complex of hydrogen with silicon-site aluminum close to where SiO2 meets (001)-oriented Si, Si side of interface 1, d = 3.6 Å; DFT-HSE06 (remark: one site in one model; one charge is only metastable; the passivant doesn't stay bonded at the defect; this method missed its lab check); energy of the 0/-2 charge transition level above the valence-band maximum of silicon: 1.53 eV